DFT results

monoclinic hafnium(IV) oxide (P2$_{1}$/c), titanium on the hafnium site paired with carbon on the oxygen site, charge -1, spin 1/2, on the O site with 4 Hf at a mean 2.20 Å, about C1 symmetry, nucleus: O with 3 Hf at 2.09 to 2.22 Å and 1 Ti at 2.36 Å, 2.64 Å from the atom with the most spin
functional: r2SCAN on HSE06 geometries
remark: this charge is never the stable one; in a test radical the isotropic part was over 25% off the all-electron value
isotropic ¹⁷O hyperfine coupling a: -16.6 MHz
axial ¹⁷O hyperfine coupling b (A∥ = a + 2b): -4.33 MHz